Calculated properties

r2SCAN+rVV10 gives the reaction MoO2Cl2 → MoOCl2* + O* at a full inhibitor layer of 1-hexyne (bound by BuCCH → C6H9* + ½ H2; 5.9 per nm²), less one molecule per cell, on bare Mo(110) (1.54 nm² cell) (remark: not checked against measurements; from a constrained structure, not a true saddle; other bonds change too; the top may be a constrained point on the way into the layer) a transition-state energy relative to the separated reactants of -0.36 eV and an increase in TS energy caused by the inhibitor, relative to the uninhibited surface, each at its best site of 4.80 eV.
PBE0-D4//rev-vdW-DF2 gives the W(C<sub>6</sub>H<sub>6</sub>)(CO)<sub>3</sub> crystal (molecular crystal in the P21/m structure, primitive cell of 2 formula units) (remark: the same calculation in rev-vdW-DF2 missed its lab check on differences between like compounds) an E<sub>sub</sub> (no ZPE or thermal corrections) of 111.2 kJ/mol, an enthalpy of sublimation at 298 K of 104.1 kJ/mol and a D4 London dispersion contribution to the sublimation energy (no vibrations) of 88.1 kJ/mol.
transition-state theory on optB88-vdW//r2SCAN+rVV10 gives bis(cyclopentadienyl)ruthenium adsorbed on a full inhibitor layer of butylphosphonic acid (bound by BuPO3H2 + OH* → PC4H10O3* + H2O; 3.4 per nm²) on a-SiO<sub>2</sub> slab with 4.1 surface OH per nm² (10 Pa gas pressure, 1.45 nm² cell) (remark: not checked against measurements; one patch of a glass that a learned potential made; the slab has a lower form; with estimated vibrations) a log10 of the equilibrium site occupancy (fraction of sites) by the intact molecule at 250 °C, neglecting reactions of -3.3.
transition-state theory on optB88-vdW//r2SCAN+rVV10 predicts that the reaction Ru(dmbd)(CO)2* + H2 → Ru(dmbd)(CO)(H2)* + CO on β-Si3N4(0001) with 6.0 OH and 6.0 NH per nm², carrying the product of Ru(dmbd)(CO)3 → Ru(dmbd)(CO)2* + CO (10 Pa gas pressure, 1.50 nm² cell) (remark: not checked against measurements; the adsorbed and transition states count from slightly different forms of the surface; the reference surface relaxed to a lower form; the slab has a lower form) has a log10 of the site-normalized net reaction rate in s⁻¹ at 150 °C, with competing channels neglected of -16.4, a log10 of the site-normalized net reaction rate in s⁻¹ at 250 °C, with competing channels neglected of -12.7, a log10 of the site-normalized net reaction rate in s⁻¹ at 350 °C, with competing channels neglected of -10.1 and a log10 of the site-normalized net reaction rate in s⁻¹ at 450 °C, with competing channels neglected of -8.3.
ωB97M-V/C-PCM//B3LYP-D4 gives Si–C bond cleavage by HF in the low-k organosilicate cluster model SiF<sub>3</sub>-CH<sub>3</sub> in aqueous solution (1 further explicit water, etchant at 1 mol/L, associative path) (remark: this method missed its lab check) a Gibbs free energy of the reactant complex relative to the separated reactants at 25 °C of 27.0 kJ/mol, a Gibbs free energy change for forming the intermediate adduct from the separated reactants at 25 °C of 66.4 kJ/mol, a Gibbs energy of the second transition state relative to the separated reactants (Si-O forms, Si-C breaks and H transfer, 25 °C) of 158.3 kJ/mol and a G(product complex) − G(separated reactants) at 25 °C of -53.0 kJ/mol.
LDA on r2SCAN+rVV10 geometries predicts that the Ir(111)/w-Zn<sub>0.67</sub>Mg<sub>0.33</sub>O(0001)/Ir(111) capacitor in short circuit (8 cation layers thick, ordered alloy with minority cations in zigzag chains, fcc Ir strained to match the film, abrupt interfaces, single domain) (remark: the same calculation in HSE06 missed its lab check; a band edge is near the Fermi level in r2SCAN+rVV10, so carriers may spill into the film) has a Φ<sub>n</sub> (P pointing away from the interface) of -0.22 eV, a φ<sub>Bn</sub> at the interface where P points from the film into the electrode of 0.63 eV, a hole Schottky barrier height with polarization pointing away from the interface of 1.87 eV and a hole barrier Φ<sub>h</sub> at the interface with positive bound polarization charge of 1.02 eV.
DFT (r2SCAN) gives an O-on-N substitution (O<sub>N</sub>) in w-AlN a minimum O–Al interatomic distance in charge state -1 of 1.75 Å and an O displacement from the ideal lattice site, charge state -1 of 0.91 Å.
scalar-relativistic r2SCAN gives an isolated neutral Fe–Pd atom pair (lowest state found, positive when the dipole vector (− to +) points toward Pd) a dipole moment at a separation of 0.7 Å of -0.55 D, a dipole moment at a separation of 0.8 Å of -0.66 D, a dipole moment at a separation of 0.9 Å of -0.67 D, a dipole moment at a separation of 1 Å of -0.40 D, a dipole moment at a separation of 1.1 Å of 0.28 D and a dipole moment at a separation of 1.2 Å of 0.41 D.
PBEsol on r2SCAN geometries predicts that Si vacancy diffusion in cubic CoSi<sub>2</sub> [Fm-3m, No. 225] (self-diffusion, chemical potentials bounded by the elemental phases or spontaneous vacancy formation, competing compounds not considered) (remark: the same calculation in r2SCAN missed its lab check; an upper bound; diffusion in real samples may be far faster) has a diffusion activation energy at the equilibrium vacancy concentration under Co-rich conditions of 3.48 eV and a diffusion activation energy at the equilibrium vacancy concentration under Si-rich conditions of 4.35 eV.
RPBE + dilute-defect thermodynamics predicts that orthorhombic Cu<sub>3</sub>Al [Pmmn, No. 59] (off-stoichiometric with 0.2 at% extra Al, axes chosen so that a < b) (remark: the same calculation in r2SCAN missed its lab check on diffusion in compounds) has a Q<sub>eff</sub> (E<sub>f</sub> + E<sub>m</sub>) for diffusion via Al vacancies, ∥ a, 300 °C of 2.31 eV, a Q<sub>eff</sub> (E<sub>f</sub> + E<sub>m</sub>) for diffusion via Cu vacancies, ∥ a, 300 °C of 1.55 eV, a Q<sub>eff</sub> ∥ a (300 °C, Cu antisite-vacancy pair, formation + migration) of 2.71 eV and a total effective diffusion barrier (formation + migration) for Cu_i along [100] at 300 °C of 2.97 eV.
RPBE//rev-vdW-DF2 gives HfGa2-type TiAl<sub>2</sub> a ΔH<sub>f</sub> of -0.4 eV per atom.
DFT (PBEsol) predicts that wurtzite AlN with Lu on 16.7% of the cation sites ((0001) film at +2% biaxial strain, one quasi-random Al40Lu8N48 cell) (remark: the same calculation in r2SCAN+rVV10 missed its lab check) has an ε<sub>∞</sub>,⊥ of 5.08 and a high-frequency dielectric constant parallel to the c axis of 5.31.
r2SCAN-D4//ωB97X-D3(BJ) predicts that the gas-phase ion-pair formation e⁻ + GaH2(OH) → GaH(OH)⁺ + H⁻ + e⁻ (remark: not checked against measurements) has an E<sub>th</sub> (thermochemical, 0 K) of 9.96 eV.
PBEsol on rescaled r2SCAN geometries gives decohesion at a (111) layer of interstitial fluorine atoms in cubic Al [Fm-3m, No. 225] (F coverage 3.63 atoms nm⁻² or 1 per 4 primitive 1×1 cells, no net cell charge, cleavage through a 2.30 Å interlayer gap) (remark: not checked against measurements) a change in rigid work of separation per F atom relative to the pure crystal of -1.44 eV, an ideal cleavage strength (rigid separation, estimated at the opening where the r2SCAN stress peaks) of 6.52 GPa and a relative change in peak traction compared with the pure crystal, estimated at the r2SCAN peak opening of -46.3 %.
DFT (r2SCAN) predicts that cubic W [Im-3m, No. 229] (under (110)[1-10] shear, all other stress components relaxed) has a length of the most stretched W–W bond at 15.8% shear strain of 3.451 Å, a length of the most stretched W–W bond at 17.5% shear strain of 3.485 Å, a length of the most stretched W–W bond at 19.2% shear strain of 3.519 Å and a length of the most stretched W–W bond at 21% shear strain of 3.553 Å.
scalar-relativistic ωB97M-V predicts that an isolated pair of neutral Te and Pb atoms (lowest electronic state found, relative to the separate atoms) (remark: not checked against measurements; lacks spin-orbit coupling, which matters here) has a pair interaction energy at an interatomic distance of 2 Å of 2.033 eV, a pair interaction energy at an interatomic distance of 2.2 Å of -1.790 eV and a pair interaction energy at an interatomic distance of 2.4 Å of -3.262 eV.
hybrid DFT (HSE06) predicts that substitutional vanadium at the W site with an adjacent H adatom in free-standing monolayer 2H-WSe<sub>2</sub> (remark: the same atoms are lower as another defect; not checked against measurements) has an E<sub>b</sub> (neutral defects, energy released on pairing) of 1.46 eV.
PBEsol ΔSCF on r2SCAN+rVV10 geometries gives a Si atom (in H8NSi3; bonded to 3 H and N; Si-N 1.72 Å) of reacted trisilylamine (split into H8NSi3 (on Ge) and H (on Ge)) on p(2×2) asymmetric-dimer reconstruction of clean Ge(100) (surface coverage 0.78 nm⁻²) (remark: its lab check passed, but had no case like this; other products may be lower) an E<sub>B</sub>(Si 2p3/2) (adsorbate-free surface E<sub>vac</sub> = 0, calibrated to one experimental line) of 106.01 eV.
DFT (r2SCAN) predicts that an O vacancy holding one H (charge 0; as H on metal; the missing O was bonded to 1 Ga and 3 Zn; nearest metals Zn at 1.8 Å, Ga at 1.8 Å, Zn at 2.9 Å, Zn at 3.4 Å and Zn at 3.4 Å) in amorphous 1:1:2 indium-gallium-zinc oxide (remark: not checked against measurements; a learned potential made the glass; this form is never the stable one in HSE06) has a standard deviation of the full EPR spectrum due to In, Ga and H hyperfine splittings of 37.3 mT, an rms EPR linewidth ΔB<sub>rms</sub> (whole pattern, In, Ga and H hyperfine structure, top-contributing nucleus left out) of 7.1 mT and an unpaired-spin participation ratio relative to the cell size (about 160 atoms) of 0.047.
G₀W₀@r2SCAN + r2SCAN relaxation energies gives interstitial Ar in ferroelectric LiTaO3 [R3c] (remark: the carriers may be the host's own; a lower state may be missing; the guest may have taken a host atom's site; the host's gap is unsure; the carriers probably lie mostly on the host's atoms; not converged with the cell's size; not checked against measurements) a triple donor level (3+/2+) above E<sub>v</sub> of 1.19 eV.
optB88-vdW//rev-vdW-DF2 gives CH<sub>3</sub>NHCCH<sub>2</sub> on Rh(111) (remark: the same calculation in rev-vdW-DF2 missed its lab check) an E<sub>form</sub> (ref. CH<sub>4</sub>(g), NH<sub>3</sub>(g), H<sub>2</sub>(g)) of 2.17 eV.
HSE06 on r2SCAN geometries gives substitutional H on the N site at a perfect basal ⟨a⟩ screw dislocation in hexagonal GaN [P6<sub>3</sub>mc, No. 186] (Burgers vector 1/3⟨11-20⟩, line along ⟨11-20⟩, core structure: shuffle set, in the middle of a six-membered ring, one defect per 12.7 Å of line) (remark: not checked against measurements) a thermodynamically stable defect charge state at the core, midgap Fermi level of 2 e, a ground-state charge of the defect in bulk material away from the dislocation, E<sub>F</sub> at the middle of the band gap of 2 e, a core-site defect level (+2/0) above bulk E<sub>v</sub> of 1.81 eV and a Fermi level above the bulk VBM at which the defect in the bulk changes between charge states +2 and 0 of 2.31 eV.
ωB97M-V/SMD//B3LYP-D4 gives aqueous-phase Si–N bond breaking by HF in silicon nitride modeled by the Si(OH)<sub>3</sub>-NHSiH<sub>3</sub> cluster (with 3 extra explicit water molecules and 1 M etchant, via an associative route) (remark: this method missed its lab check; the change with temperature is unreliable; ωB97M-V's Si-N barriers are far below those from measured etch rates) an effective activation Gibbs energy at 80 °C (maximum rise above the lowest preceding minimum, reactants included) of 56.9 kJ/mol and a log10(k<sub>Eyring</sub>/s⁻¹) per bond at 80 °C with 1 mol/L etchant of 4.4.
ωB97M-V//ωB97X-D3(BJ) predicts that WCl<sub>5</sub> + SiH<sub>4</sub> → W(SiH<sub>3</sub>)Cl<sub>4</sub> + HCl (silylation, gas phase) has an Eckart tunnelling correction κ for the highest-energy TS at 100 °C of 1.1, an Eckart tunnelling correction κ for the highest-energy TS at 200 °C of 1, an Eckart tunnelling correction κ for the highest-energy TS at 300 °C of 1 and an Eckart tunnelling correction κ for the highest-energy TS at 400 °C of 1.